Simulation summary

Crystal, Symmetry, System, Theory, Energy relative to the unstrained structure [meV per atom], Average in-plane stress (σ_xx + σ_yy)/2 (tensile > 0) [GPa]
ordered Ca0.25Sr0.75S, P4/mmm, (100) in-plane biaxial strain of +1.5%, r2SCAN meta-GGA, 4.090, 1.606